Simulation summary

Task: estimate the DD-PBE0 on HSE06 geometries result for Sb_{Y} in bixbyite yttria (charge +1, spin 1/2, on the Y site with 6 O at a mean 2.28 Å, about C3 symmetry, nucleus: Y with 6 O at 2.24 to 2.33 Å, 4.01 Å from the atom with the most spin, mean of 3 alike) (remark: this charge is never the stable one; the isotropic part lacks core polarization).
Answer: ⁸⁹Y Fermi contact coupling a_iso -2.23 MHz and Y-89 axial HFCC b (A∥ = a_iso + 2b) -0.31 MHz

Task: estimate the r²SCAN on HSE06 geometries result for the Hf_{Al}-Y_{Al} associate in wurtzite aluminum nitride (space group P6_3mc) (charge -1, spin 1, about Cs symmetry, nucleus: Y with 5 N at 2.18 to 2.97 Å, part of the defect, 2.92 Å from the atom with the most spin) (remark: hardly checked against measurements for such a metal; the orbital term is left out, and may be large; the isotropic part lacks core polarization).
Answer: ⁸⁹Y Fermi contact coupling a_iso -14.9 MHz and Y-89 axial HFCC b (A∥ = a_iso + 2b) -3.57 MHz

Q: What does r²SCAN on HSE06 geometries give for Y_{La} in A-lanthana (charge +1, spin 1/2, about C1 symmetry, nucleus: Y with 7 O at 2.19 to 2.92 Å, part of the defect, 2.92 Å from the atom with the most spin) (remark: the isotropic part lacks core polarization)?
A: The ⁸⁹Y Fermi contact coupling a_iso is 5.42 MHz and the Y-89 axial HFCC b (A∥ = a_iso + 2b) is -0.45 MHz.

Task: estimate the r²SCAN on HSE06 geometries result for the La_{Zr}-Y_{Zr} associate in monoclinic zirconium dioxide (charge -1, spin 1/2, about C1 symmetry, nucleus: Y with 7 O at 2.16 to 2.48 Å, part of the defect, 2.17 Å from the atom with the most spin) (remark: this charge is never the stable one; the isotropic part lacks core polarization).
Answer: ⁸⁹Y Fermi contact coupling a_iso 6.46 MHz and Y-89 axial HFCC b (A∥ = a_iso + 2b) -0.53 MHz

Q: What does r²SCAN on HSE06 geometries give for Y_{Hf} in HZO (space group Pc) (polar orthorhombic phase, Hf and Zr in alternate (001) planes, charge 0, spin 1/2, about C1 symmetry, nucleus: Y with 7 O at 2.15 to 2.43 Å, part of the defect, 4.66 Å from the atom with the most spin) (remark: a lower, rearranged state exists; the defect's images may have set the spin's place; the isotropic part lacks core polarization)?
A: The ⁸⁹Y Fermi contact coupling a_iso is -2.59 MHz and the Y-89 axial HFCC b (A∥ = a_iso + 2b) is -1.59 MHz.

Task: estimate the HSE06 result for Y_{Hf} in hafnia (space group Pca2_1) (charge 0, spin 1/2, about C1 symmetry, nucleus: Y with 7 O at 2.15 to 2.43 Å, part of the defect, 4.67 Å from the atom with the most spin) (remark: a lower, rearranged state exists; the defect's images may have set the spin's place; the electron may be partly the host's own; the isotropic part lacks core polarization).
Answer: ⁸⁹Y Fermi contact coupling a_iso -2.65 MHz and Y-89 axial HFCC b (A∥ = a_iso + 2b) -1.65 MHz